First-principles data

1. monoclinic Sn₂Au₂Sr₃ (C2/m, No. 12): r2SCAN N(E) within ~0.4 eV of EF 0.445 states/eV per atom
2. tetragonal Ni₄HfP₂ (P4₂/mnm, No. 136): MACE-MPA-0 (machine-learned potential) cell volume per atom 12.2 Å³/atom
3. (101)-oriented tetragonal In₂BaTe₄ surface (P4/nbm, No. 125), 10.9 Å film: HSE06 surface energy 0.38 J m⁻²
4. 2H-CuYO₂, substitutional tantalum on the yttrium site, 25% Ta: r2SCAN total spin moment per cell 0.000 μ_B, largest local magnetic moment (spin contribution) 0.000 μ_B
5. tetragonal ordered PdIn₀.₇₅Al₀.₂₅ (P4/mmm, No. 123): r2SCAN cell length a 3.138 Å, c 13.51 Å
6. orthorhombic CdCa₂Sb₂ (Pnma, No. 62): HSE06 calculated minimum direct energy gap 0.898 eV
7. Mg4NbRh5 (P4/mmm), Zr substituting for Nb, 1 in 4: PBEsol N(E) within ~0.4 eV of EF 0.586 states/eV per atom
8. trigonal AgMgCl₃ (P-31m, No. 162), substitutional copper on the magnesium site, 1 in 6: OFR2 (remark: doubtful: it includes the strain energy of another functional's geometry) substitution energy 4.28 eV